1. two-atom system of uncharged S and Au in free space, energies in the center-of-mass system, collision at zero impact parameter, lowest state found: scalar-relativistic r2SCAN (remark: not checked against measurements) distance of closest approach (at 1 eV) 1.707 Å, distance of closest approach (at 3 eV) 1.642 Å, distance of closest approach (at 10 eV) 1.500 Å, distance of closest approach (at 30 eV) 1.307 Å, distance of closest approach (at 100 eV) 1.059 Å, distance of closest approach (at 300 eV) 0.835 Å
2. two-atom system of uncharged W and Bi in free space, energies in the center-of-mass system, collision at zero impact parameter, lowest state found: scalar-relativistic LDA (remark: not checked against measurements; lacks spin-orbit coupling, which matters here) distance of closest approach (at 1 eV) 1.988 Å, distance of closest approach (at 3 eV) 1.924 Å, distance of closest approach (at 10 eV) 1.781 Å, distance of closest approach (at 30 eV) 1.575 Å, distance of closest approach (at 100 eV) 1.294 Å
3. two-atom system of uncharged Co and Lu in free space, energies in the center-of-mass system, collision at zero impact parameter, lowest state found: scalar-relativistic ωB97M-V (remark: not checked against measurements) distance of closest approach (at 1000 eV) 0.634 Å, distance of closest approach (at 3000 eV) 0.4606 Å
4. two-atom system of uncharged V and Rb in free space, energies in the center-of-mass system, collision at zero impact parameter, lowest state found: scalar-relativistic PBE0 (remark: not checked against measurements) distance of closest approach (at 1 eV) 2.248 Å, distance of closest approach (at 3 eV) 1.940 Å, distance of closest approach (at 10 eV) 1.629 Å, distance of closest approach (at 30 eV) 1.352 Å, distance of closest approach (at 100 eV) 1.057 Å, distance of closest approach (at 300 eV) 0.810 Å
5. an isolated pair of neutral Ni and Y atoms, lowest electronic state found, head-on collision, by centre-of-mass energy: scalar-relativistic r2SCAN (remark: not checked against measurements) distance of closest approach (at 1000 eV) 0.596 Å, distance of closest approach (at 3000 eV) 0.4155 Å
6. isolated neutral Hg–Hg diatomic system, energies in the center-of-mass system, collision at zero impact parameter, lowest state found: scalar-relativistic r2SCAN (remark: not checked against measurements) distance of closest approach (at 1 eV) 2.396 Å, distance of closest approach (at 3 eV) 2.161 Å, distance of closest approach (at 10 eV) 1.886 Å, distance of closest approach (at 30 eV) 1.625 Å, distance of closest approach (at 100 eV) 1.328 Å, distance of closest approach (at 300 eV) 1.064 Å
7. two-atom system of uncharged Se and Re in free space, energies in the center-of-mass system, collision at zero impact parameter, lowest state found: scalar-relativistic LDA (remark: not checked against measurements; lacks spin-orbit coupling, which matters here) distance of closest approach (at 1 eV) 1.725 Å, distance of closest approach (at 3 eV) 1.675 Å, distance of closest approach (at 10 eV) 1.557 Å, distance of closest approach (at 30 eV) 1.385 Å, distance of closest approach (at 100 eV) 1.142 Å, distance of closest approach (at 300 eV) 0.909 Å
8. an isolated pair of neutral Ne and V atoms, lowest electronic state found, head-on collision, by centre-of-mass energy: scalar-relativistic CCSD(T) (remark: not checked against measurements) distance of closest approach (at 1000 eV) 0.4003 Å, distance of closest approach (at 3000 eV) 0.2474 Å
9. an isolated pair of neutral He and La atoms, lowest electronic state found, head-on collision, by centre-of-mass energy: scalar-relativistic CCSD(T) (remark: not checked against measurements) distance of closest approach (at 1 eV) 1.938 Å, distance of closest approach (at 3 eV) 1.640 Å, distance of closest approach (at 10 eV) 1.313 Å, distance of closest approach (at 30 eV) 1.000 Å, distance of closest approach (at 100 eV) 0.710 Å, distance of closest approach (at 300 eV) 0.487 Å
10. two-atom system of uncharged Be and Pd in free space, energies in the center-of-mass system, collision at zero impact parameter, lowest state found: scalar-relativistic MP2 (remark: not checked against measurements) distance of closest approach (at 1000 eV) 0.3577 Å, distance of closest approach (at 3000 eV) 0.2208 Å
11. two-atom system of uncharged Ar and Cr in free space, energies in the center-of-mass system, collision at zero impact parameter, lowest state found: scalar-relativistic r2SCAN (remark: not checked against measurements) distance of closest approach (at 1 eV) 2.150 Å, distance of closest approach (at 3 eV) 1.859 Å, distance of closest approach (at 10 eV) 1.535 Å, distance of closest approach (at 30 eV) 1.242 Å, distance of closest approach (at 100 eV) 0.932 Å, distance of closest approach (at 300 eV) 0.705 Å
12. two-atom system of uncharged H and Ga in free space, energies in the center-of-mass system, collision at zero impact parameter, lowest state found: scalar-relativistic ωB97M-V (remark: not checked against measurements) distance of closest approach (at 1 eV) 1.091 Å, distance of closest approach (at 3 eV) 1.013 Å, distance of closest approach (at 10 eV) 0.855 Å, distance of closest approach (at 30 eV) 0.655 Å, distance of closest approach (at 100 eV) 0.4356 Å, distance of closest approach (at 300 eV) 0.2862 Å
13. an isolated pair of neutral H and Se atoms, lowest electronic state found, head-on collision, by centre-of-mass energy: scalar-relativistic r2SCAN (remark: not checked against measurements) distance of closest approach (at 1 eV) 1.035 Å, distance of closest approach (at 3 eV) 0.977 Å, distance of closest approach (at 10 eV) 0.852 Å, distance of closest approach (at 30 eV) 0.681 Å, distance of closest approach (at 100 eV) 0.462 Å, distance of closest approach (at 300 eV) 0.2948 Å
14. two-atom system of uncharged B and Tc in free space, energies in the center-of-mass system, collision at zero impact parameter, lowest state found: scalar-relativistic LDA (remark: not checked against measurements) distance of closest approach (at 1 eV) 1.279 Å, distance of closest approach (at 3 eV) 1.238 Å, distance of closest approach (at 10 eV) 1.139 Å, distance of closest approach (at 30 eV) 0.990 Å, distance of closest approach (at 100 eV) 0.778 Å, distance of closest approach (at 300 eV) 0.575 Å
15. two-atom system of uncharged Ru and Os in free space, energies in the center-of-mass system, collision at zero impact parameter, lowest state found: scalar-relativistic CCSD(T) (remark: not checked against measurements; lacks spin-orbit coupling, which matters here) distance of closest approach (at 1 eV) 1.709 Å, distance of closest approach (at 3 eV) 1.657 Å, distance of closest approach (at 10 eV) 1.541 Å, distance of closest approach (at 30 eV) 1.381 Å, distance of closest approach (at 100 eV) 1.166 Å
16. two-atom system of uncharged Rh and Te in free space, energies in the center-of-mass system, collision at zero impact parameter, lowest state found: scalar-relativistic LDA (remark: not checked against measurements) distance of closest approach (at 1000 eV) 0.713 Å, distance of closest approach (at 3000 eV) 0.515 Å
17. two-atom system of uncharged P and W in free space, energies in the center-of-mass system, collision at zero impact parameter, lowest state found: scalar-relativistic CCSD(T) (remark: not checked against measurements; lacks spin-orbit coupling, which matters here; less sure, as one determinant describes the pair poorly) distance of closest approach (at 100 eV) 1.042 Å
18. two-atom system of uncharged H and C in free space, energies in the center-of-mass system, collision at zero impact parameter, lowest state found: scalar-relativistic r2SCAN (remark: not checked against measurements) distance of closest approach (at 1 eV) 0.743 Å, distance of closest approach (at 3 eV) 0.695 Å, distance of closest approach (at 10 eV) 0.592 Å, distance of closest approach (at 30 eV) 0.4551 Å, distance of closest approach (at 100 eV) 0.2845 Å, distance of closest approach (at 300 eV) 0.1494 Å
19. two-atom system of uncharged Mg and Ba in free space, energies in the center-of-mass system, collision at zero impact parameter, lowest state found: scalar-relativistic ωB97M-V (remark: not checked against measurements) distance of closest approach (at 1000 eV) 0.541 Å, distance of closest approach (at 3000 eV) 0.3623 Å
20. two-atom system of uncharged Al and S in free space, energies in the center-of-mass system, collision at zero impact parameter, lowest state found: scalar-relativistic LDA (remark: not checked against measurements) distance of closest approach (at 1 eV) 1.521 Å, distance of closest approach (at 3 eV) 1.470 Å, distance of closest approach (at 10 eV) 1.344 Å, distance of closest approach (at 30 eV) 1.143 Å, distance of closest approach (at 100 eV) 0.845 Å, distance of closest approach (at 300 eV) 0.610 Å
21. two-atom system of uncharged Si and Co in free space, energies in the center-of-mass system, collision at zero impact parameter, lowest state found: scalar-relativistic PBE0 (remark: not checked against measurements) distance of closest approach (at 1000 eV) 0.4533 Å, distance of closest approach (at 3000 eV) 0.3004 Å
22. two-atom system of uncharged Sb and Xe in free space, energies in the center-of-mass system, collision at zero impact parameter, lowest state found: scalar-relativistic LDA (remark: not checked against measurements) distance of closest approach (at 1000 eV) 0.744 Å, distance of closest approach (at 3000 eV) 0.534 Å
23. an isolated pair of neutral Sc and Pb atoms, lowest electronic state found, head-on collision, by centre-of-mass energy: scalar-relativistic MP2 (remark: not checked against measurements) distance of closest approach (at 300 eV) 0.895 Å, distance of closest approach (at 1000 eV) 0.649 Å, distance of closest approach (at 3000 eV) 0.4592 Å
24. an isolated pair of neutral Na and Zn atoms, lowest electronic state found, head-on collision, by centre-of-mass energy: scalar-relativistic r2SCAN (remark: not checked against measurements) distance of closest approach (at 1000 eV) 0.4325 Å, distance of closest approach (at 3000 eV) 0.2851 Å